the reaction HCOOH* → HCO* + OH* on Mo(110) precovered with 1.1 PhMe per nm², 1.75 nm² cell by harmonic transition-state theory on RPBE//rev-vdW-DF2 -> log10 of the forward rate constant in s⁻¹ (200 °C) 10.1, log10 of the forward rate constant in s⁻¹ (300 °C) 10.7, log10 of the forward rate constant in s⁻¹ (400 °C) 11.1, log10 of the backward rate constant in s⁻¹ (300 °C, per site at unit coverages) -2.3